Ba3La4O9 in R3 | HSE06 hybrid DFT | theoretical bandgap: 4.3 eV
ZrSnSe4 in C2/m | r2SCAN+rVV10 | density of electronic states g(E) within roughly 0.2 eV on either side of the Fermi level: 0.173 states/eV per atom
AgAlSe2 in P-4m2, +2.4% biaxial strain in the (001) plane, other dimensions held | DFT-LDA | total energy per atom referenced to zero strain: 11.30 meV per atom | mean in-plane stress (negative in compression): 3.000 GPa
rhombohedral graphite (C) in R-3m, at 4.5 GPa | optPBE-vdW | lowest q = 0 optical phonon frequency ν_opt (minus sign if imaginary): 846.9 cm⁻¹
Ca2Ge4AsP3 in Pm, +4.5% shear strain between [010] and [001] | r2SCAN+rVV10 (remark: without LO-TO splitting) | highest optical phonon frequency at Γ: 315 cm⁻¹
Cs2CaCd2Se4 in C2/m, -3% biaxial strain in the (010) plane | HSE06 hybrid DFT | theoretical bandgap: 2.4 eV
SiP (silicon monophosphide) in P-3m1, +1% biaxial strain in the (0001) plane | r2SCAN+D3(BJ) | cell length a: 3.555 Å | lattice constant c: 7.541 Å | crystal density: 2.376 g/cc | mean NN distance: 2.268 Å | shortest center-to-vertex distance in the P coordination polyhedron: 2.268 Å | distance from P to its farthest first-shell neighbor: 2.268 Å [experiment: unstrained SiP (Cmc21): density 2.4 g/cm³ (powder)]
Hf4PdPt3Ge4 in P-43m | r2SCAN meta-GGA | formation enthalpy: -1.0 eV atom⁻¹